First-principles data

Formula	Symmetry	System	Theory	Remark	Result
Cu3 Ge1 Mg2	R-3m	-	LDA	-	electronic density of states near the Fermi level (within about 0.2 eV) 0.259 states/eV per atom
Ag2CdGeSeTe3	Cm	+1% uniaxial strain along [100]	r²SCAN	without LO-TO splitting	top zone-centre optical mode 238 cm^-1
HfPdTe4	P-3m1	-	PET-OMat-S (machine-learned potential)	without LO-TO splitting	top zone-centre optical mode 190 cm^-1
Hf6N2O	P-31m	at 7.5 GPa	PBEsol	-	calculated E_gap 0.00 eV
Ni2 Rh1 Sc1	P4/mmm	-	r2SCAN+rVV10	-	atomic volume 13.2 Å3/atom
Ca3 Ge1 O8 Si1 Sr1	C2	-	rigid-ion Morse (force field)	-	polycrystalline shear modulus in the Voigt-Reuss-Hill approximation 35.34 GPa; aggregate Young's modulus Y (VRH) 93.30 GPa; ω_max(Γ) of the simulation cell 909.9 cm^-1; alloy formation enthalpy from the F222 parent compounds Sr4SiGeO8 and Ca4SiGeO8 4.682 meV atom⁻¹; Poisson's ratio (Voigt–Reuss–Hill average) 0.320; polycrystalline longitudinal sound velocity 6.087 km s⁻¹
Al1 Mg2 Na1 Te4	I-42m	-	PET-MAD-S 1.6 (machine-learned potential)	-	C44 17.03 GPa; Poisson's ratio (Voigt–Reuss–Hill average) 0.342; polycrystalline longitudinal sound velocity 3.550 km s⁻¹; transverse sound velocity vt of the polycrystalline aggregate 1.742 km s⁻¹; Debye temperature ΘD from the average sound velocity 179.8 K
KGaGeSeS3	P1	-	PET-OMat-S+D3(BJ) (machine-learned potential)	-	polycrystalline shear modulus in the Voigt-Reuss-Hill approximation 7.62 GPa; aggregate Young's modulus Y (VRH) 20.53 GPa; Poisson's ratio (Voigt–Reuss–Hill average) 0.348; polycrystalline longitudinal sound velocity 3.239 km s⁻¹; transverse sound velocity vt of the polycrystalline aggregate 1.565 km s⁻¹; Debye temperature ΘD from the average sound velocity 174.1 K
HfRuRhIn	F-43m	-	PBEsol	-	lowest ω_opt(Γ) (< 0 if imaginary) 154.2 cm^-1; λep 0.044; mean free path of electrons at 300 K 60.34 nm
Ca2IrInN	P4/mmm	-	HSE06	-	atomic volume 20.0 Å3/atom
Cu2 Ga2 Mg1 Ti1	P-3m1	-	PET-OMAD-S (machine-learned potential)	-	lowest ω_opt(Γ) (< 0 if imaginary) 89.80 cm^-1
Ba1 Nb1 O6 Sc1 Sr1	Cm	-	r²SCAN	-	⟨d⟩ from the Nb site to its 6 NNs 1.994 Å
Pt2 Sc1 Zn3	P6/mmm	-	vdW-DF-C09	-	electronic density of states near the Fermi level (within about 0.2 eV) 0.535 states/eV per atom
Br1 Cs1 F2	Pnnm	at 8 gigapascals	r²SCAN	-	lattice constant a 4.350 Å; b-axis lattice constant 6.951 Å; c 5.230 Å; crystallographic density Dx 5.268 g/cm^3; mean nearest-neighbour (NN) spacing 2.163 Å; shortest center-to-vertex distance in the F coordination polyhedron 1.960 Å
K1 Lu2 O6 Ta1	C2/m	-	r²SCAN	-	average distance from Ta to its 5 nearest neighbors 1.932 Å
Al1 Ga1 In3 N5	Cm	-	PET-OMat-S+D3(BJ) (machine-learned potential)	-	atomic volume 13.6 Å3/atom
Au1 La3 Ni2	P4/mmm	lattice fixed to that of Y3Ni2Au	PBEsol	without LO-TO splitting	top zone-centre optical mode 142 cm^-1
In4 P3 Sb1	P-43m	-	GFN1-xTB (tight binding)	-	K0 62 GPa
CdZnGe2Sb4	I-4	-	r²SCAN	-	lowest ω_opt(Γ) (< 0 if imaginary) 44.56 cm^-1
As3 In6 N1 P2	P3m1	-	r²SCAN	-	atomic volume 25.3 Å3/atom
In2 N1 Zn6	Fm-3m	-	HISS	-	lowest ω_opt(Γ) (< 0 if imaginary) 56.83 cm^-1
tetragonal strontium dicarbide	-	+1% (100) biaxial strain, out-of-plane dimension fixed	r²SCAN	-	strain energy per atom 1.650 meV atom⁻¹; ⟨σ∥⟩ (tension positive) 1.442 GPa
Ir1 Mo1	P4/mmm	lattice fixed to that of VIr	r2SCAN-L	-	electronic density of states near the Fermi level (within about 0.2 eV) 0.454 states/eV per atom; mean Fermi speed 7.829 10⁵ m/s
CuSnSeS2	C2/m	on the lattice of PdSnSeS2	r2SCAN+rVV10	-	lowest ω_opt(Γ) (< 0 if imaginary) 29.73 cm^-1